{"compound": "reaction RhCp(CO)2* + O* → RhCp(CO)* + CO2* on Rh(211) precovered with 7.9 O per nm²", "system": "1.78 nm² cell", "method": "optB88-vdW//rev-vdW-DF2", "remark": "the same calculation in rev-vdW-DF2 missed its lab check on clean surfaces' barriers; the layer rearranges into a higher form than its reference, and a lower one may exist; an adsorbate's ring lies on the surface, and has nearly left its metal; the barrier may be too low, as DFT didn't follow the whole path", "reaction barrier referenced to the separately adsorbed reactants [eV]": 1.43}
{"compound": "wurtzite gallium nitride", "system": "complex of a Mn atom occupying a Ga lattice site and a F interstitial defect, charge +2, spin 1/2, about Cs symmetry, nucleus: Ga with 4 N at 1.92 to 2.01 Å, 3.04 Å from the atom with the most spin, mean of 2 alike", "method": "r2SCAN on HSE06 geometries", "remark": "may be spin-contaminated", "nuclear quadrupole coupling constant (NQCC) of gallium-69 [MHz]": 24.0, "Voronoi atomic spin population ρ [electrons]": 0.006}
{"compound": "HfO₂ on SiO₂/Si(001)", "system": "Si atom (bonded to 1 O at 1.68 Å and 3 Si at 2.39 to 2.49 Å; 1.3 Å from the defect's centre; 0.3 Å into the Si from the Si/SiO2 interface at the channel's upper face) at an O vacancy (charge 0; 0.1 Å into the amorphous SiO2 from the Si/SiO2 interface at the channel's upper face) in a stack", "method": "HSE06 ΔSCF", "remark": "atoms' shifts narrowly missed their lab check; one small model of the interface; the frozen core made Si's shifts 12% too large in test molecules", "Si 2p XPS chemical shift from the mean binding energy inside the defect-free silicon [eV]": 1.37}
{"compound": "monoclinic gallium oxide", "system": "complex of a Be atom occupying a Ga lattice site and a Si atom occupying a Ga lattice site, charge +1, spin 1/2, on the Ga site with 4 O at a mean 1.84 Å and the Ga site with 4 O at a mean 1.84 Å, about Cs symmetry, nucleus: Ga with 6 O at 1.90 to 2.06 Å, 2.06 Å from the atom with the most spin, mean of 2 alike", "method": "r2SCAN on HSE06 geometries", "nuclear quadrupole coupling constant (NQCC) of gallium-69 [MHz]": -17.5, "Voronoi atomic spin population ρ [electrons]": -0.007}
{"compound": "2H-aluminum nitride", "system": "complex of a Mg atom occupying an Al lattice site and an Al monovacancy, net spin 3 μB at charge -1 and 2 μB at charge -2", "method": "r2SCAN + one-dimensional multiphonon theory with HSE06 coupling", "remark": "the spin is unsure; the pair isn't bound at some charges; from an extrapolated curve; other routes probably dominate; such values missed their lab check badly, and real capture can be far faster", "hole trapping cross-section at 300 K, direct multiphonon mechanism, trap charge -2 before capture [cm²]": 3.8e-20}
{"compound": "β-Si3N4(0001) with 6.0 NH2 and 6.0 NH per nm²", "system": "C atom (in a molecule with no bond to the surface; bonded to 3 H and C; one of 3 alike) of intact adsorbed (2,4-dimethylpentadienyl)(ethylcyclopentadienyl)ruthenium, coverage 0.67 per nm²", "method": "r2SCAN+rVV10", "C–H bond length [Å]": 1.09, "carbon–carbon bond length [Å]": 1.50, "z coordinate relative to the highest non-hydrogen atom of the slab without adsorbate [Å]": 5.1}
{"compound": "amorphous In-Ga-Zn oxide (In:Ga:Zn = 2:3:1)", "system": "O atom (bonded to 2 In and 2 Ga at 1.87 to 2.41 Å), defect-free, quenched sample 5", "method": "HSE06 on r2SCAN geometries", "remark": "such values missed their lab check; a learned potential made the glass; the sign means little, as η is near 1", "¹⁷O quadrupole coupling constant (C_Q) [MHz]": -2.78}
{"compound": "titanium monosilicide (TiSi)", "space_group": "Pnma", "system": "complex of a C interstitial defect and a Ti monovacancy, in a hole beside the vacant site", "method": "DFT (PBEsol)", "remark": "not checked against measurements", "formation energy relative to that of another arrangement of the same pair [eV]": -0.09, "E_f − E_f,min for C sites, Ti-rich limit bounded by zero native defect formation energy [eV]": 5.20, "E_f − E_f,min for C sites, Si-rich limit bounded by zero native defect formation energy [eV]": 0.12, "E_f − E_f,min for C sites at mid-range chemical potentials [eV]": 1.87}
{"compound": "O vacancy in a stack of monoclinic HfO₂(010) sandwiched between Mo(110) electrodes", "system": "6.6 Å from the electrode's outer plane at interface 2, in the monoclinic HfO2, at a site bonded to 4 Hf, 9.4×10¹³ per cm²", "method": "r2SCAN meta-GGA", "remark": "one site in one model; only metastable here; not checked against measurements", "formation energy with E_F at the electrode Fermi level, relative to O₂ molecules [eV]": 6.72, "ΔE(O at this site → O interstitial inside the metal electrode), negative if downhill [eV]": 5.95, "reaction energy for moving this site's oxygen atom to the nearer interface (negative = exothermic) [eV]": 1.80}
{"compound": "SiO₂/Si₀.₇₅Ge₀.₂₅(001) strained to Si", "system": "Si dangling bond (backed by two Si and one Ge, a model of the Pb1 centre) with As in place of the Si near the interface, 1.0 Å into the Si0.75Ge0.25 from interface 1", "method": "HSE06 hybrid DFT", "remark": "one site in one model", "total spin moment in charge state 0 [μ_B]": 0.00, "As–Si bond length, the shortest bond of the As atom, in charge state 0 [Å]": 2.358, "IAO atomic charge of As for the defect in charge state 0 [e]": -0.21}
{"compound": "silicon interstitial close to the SiO₂/Si₃N₄ interface", "system": "6.6 Å into the amorphous Si3N4 from interface 2, bonded to 4 N at charge +4, bonded to 1 H + 2 N + 1 Si at charge -2", "method": "TASK", "remark": "one site in one model; a metastable level in HSE06; its rebonding leaves an atom further out short of a bond; the defect moves or rebonds away from this site; not converged with the cell's size; the same calculation in HSE06 missed its lab check", "ε(+2/+1) − E_VBM, a-Si₃N₄ [eV]": 1.64, "ε(+1/0) − E_VBM, a-Si₃N₄ [eV]": 1.46}
{"compound": "a-SiO₂ with 2.1 OSiMe3/nm² and 2.1 OH/nm²", "system": "Hf atom (bonded to 4 F, and to 2 O of the surface) of intact adsorbed HfF4, coverage 0.69 per nm²", "method": "r2SCAN+rVV10", "remark": "one small patch, and a learned potential made the glass; the surface is metastable, as it has a lower form", "min. Hf-F bond distance [Å]": 1.90, "largest bonded Hf–F distance [Å]": 1.97, "shortest Hf(adsorbate)–O(surface) bond length [Å]": 2.32, "d_max(Hf–O) to the surface [Å]": 2.38, "z coordinate relative to the highest non-hydrogen atom of the slab without adsorbate [Å]": -1.8}
{"compound": "*CHCHCC → *C₂H₂ + *C2 on the Al-terminated (101̄1) facet of Ni₂Al₃", "method": "harmonic transition-state theory on rev-vdW-DF2", "remark": "this method missed its lab check on barriers", "log10 of the forward rate coefficient in s⁻¹ at 200 °C": 0.2, "log10 of the forward rate coefficient in s⁻¹ at 300 °C": 2.6, "log10 of the forward rate coefficient in s⁻¹ at 400 °C": 4.2, "300 °C reverse rate constant per site at unit coverages, log10(k/s⁻¹)": 4.4}
{"compound": "hexagonal lanthanum oxide", "space_group": "P3̄m1", "system": "Co atom occupying a La lattice site, charge +3, spin 5/2, about Cs symmetry", "method": "DD-PBE0 on HSE06 geometries", "remark": "a lower, rearranged state exists", "summed spin population Σρ(Co) [electrons]": 3.23, "summed spin population Σρ(La) [electrons]": 0.02, "summed spin population Σρ(O) [electrons]": 1.74}
{"compound": "gaseous Cu(MeCp)2", "system": "name: bis(methylcyclopentadienyl)copper", "method": "ωB97M-V//ωB97X-D3(BJ)", "contribution of carbon 2p atomic orbitals to the molecular orbital holding the excess electron in the relaxed anion [%]": 72, "contribution of copper 3d atomic orbitals to the molecular orbital holding the excess electron in the relaxed anion [%]": 24, "rms radius of the added electron's orbital at the anion equilibrium geometry [Å]": 2.1}
{"compound": "Ru diffusion along the Rh(111)/Si-terminated 3C-SiC(111) coincidence interface", "system": "matched at 4:3 surface cells, rotated by 30°, SiC strained by 0.7% and 0.7%", "method": "RPBE", "remark": "the same calculation in r2SCAN missed its lab check; an idealized interface; not relaxed in its magnetic state", "segregation energy from the Rh lattice interior, most stable bulk site as reference (negative = stable segregation) [eV]": 0.00}
{"compound": "fluorinated m-ZrO₂(1̄11) with 18.0 F/nm²", "system": "reaction Zr(tfac)3* + F* + Htfac(g) → Zr(tfac)4* + HF(g) (tfac = trifluoroacetylacetonate) at a top Zr atom (originally bonded to 6 F; already out on the surface, 6.4 Å from its lattice site), in a rebuilt form of the surface, 1.33 nm² cell", "method": "RPBE//r2SCAN+rVV10", "remark": "not checked against measurements; a state may be metastable; crowded by its periodic images; includes a rearrangement of the surface; the surface has many rebuilt forms, and lower ones may exist; the surface is metastable, as it has a lower form", "reaction energy for uptake of the ligand [eV]": 1.77}
{"compound": "hydrogen loss from adsorbed CH₃CH(CH₃)OH (CH₃CH(CH₃)OH* → CH₃CH(CH₃)O* + H*) on the Si/Ti-terminated C54-TiSi₂(131) slab with bulk axes a < b < c", "method": "optB88-vdW//rev-vdW-DF2", "remark": "the same calculation in rev-vdW-DF2 missed its lab check", "forward activation barrier from the adsorbed reactant [eV]": 0.50, "apparent activation energy relative to the gas-phase reactant [eV]": -1.06}
{"compound": "gaseous MoO(Me-amd)2", "system": "name: bis(N,N'-dimethylacetamidinato)oxomolybdenum", "method": "G0W0@ωB97X-D3(BJ)//ωB97X-D3(BJ)", "remark": "not checked against measurements", "binding energy of occupied level 19, counted from the highest, with levels of like energy grouped [eV]": 16.4, "binding energy of occupied level 20, counted from the highest, with levels of like energy grouped [eV]": 17.3, "binding energy of occupied level 21, counted from the highest, with levels of like energy grouped [eV]": 21.2, "binding energy of occupied level 22, counted from the highest, with levels of like energy grouped [eV]": 23.0, "binding energy of occupied level 23, counted from the highest, with levels of like energy grouped [eV]": 23.9, "binding energy of occupied level 24, counted from the highest, with levels of like energy grouped [eV]": 25.9}
{"compound": "o-hafnium oxide", "space_group": "Pca2₁", "system": "complex of a Si atom occupying a Hf lattice site and the O self-interstitial, charge +1, spin 1/2, about C1 symmetry", "method": "HSE06 hybrid DFT", "remark": "the electron may be partly the host's own", "summed spin population Σρ(Hf) [electrons]": 0.01, "summed spin population Σρ(O) [electrons]": 1.00, "summed spin population Σρ(Si) [electrons]": -0.01}
{"compound": "gaseous Pt(MeCp)HMe2⁺", "system": "doublet, rearranged, cation of: hydridodimethyl(methylcyclopentadienyl)platinum", "method": "ωB97X-D3(BJ)", "Hirshfeld charge q(Pt) [e]": 0.49, "Hirshfeld atomic spin population of platinum": 0.41}
{"compound": "surface-hydroxylated m-ZrO₂(1̄11) (4.5 OH_br/nm²)", "system": "surface Zr atom (bonded to 7 O and H; 1.7 Å below the adsorbate-free surface's top heavy atom) beside intact adsorbed trisilylamine, coverage 0.75 per nm²", "method": "HSE06 ΔSCF on r2SCAN+rVV10 geometries", "remark": "its lab check passed, but had no case like this; its calibration, in a metal, may not carry over; less sure for a transition metal in a compound", "Zr 3d5/2 BE (vs. E_vac of the adsorbate-free surface, one-point calibration to experiment) [eV]": 186.23}
{"compound": "amorphous Ga-Zn oxide (Ga:Zn = 5:1)", "system": "Ga atom (bonded to 4 O; 3.74 Å from the defect) at interstitial H (charge -1; as H on metal; nearest metals Zn at 1.7 Å, Ga at 1.7 Å, Zn at 2.8 Å, Ga at 3.1 Å and Ga at 3.1 Å)", "method": "r2SCAN meta-GGA", "remark": "not checked against measurements; a learned potential made the glass; usually not the lowest form at this charge; without the cell's charged background, about 0.2 eV higher per unit of positive charge; with the core hole its sign may differ", "initial-state Ga 1s core-level shift (CLS) from the mean Ga binding energy in the defect-free film [eV]": -0.50, "defect-induced initial-state shift in the Ga 1s binding energy of the same atom [eV]": -0.06}
{"compound": "bare Ge(100), with buckled dimers (p(2×2))", "system": "band of the C-H stretch of CH3 bonded to N (the highest in wavenumber of 3 such; 3 modes per cell) at the reacting site after the step Hf(NMe2)4 → Hf(NMe2)3* + NMe2*, 1.3 nm² cell", "method": "DFT (PBEsol)", "remark": "not checked against measurements; another conformer than in r2SCAN+rVV10; the product may have lower forms; rough, from few k-points", "per-cell infrared absorption intensity summed over x and y in the surface plane [km/mol]": 120}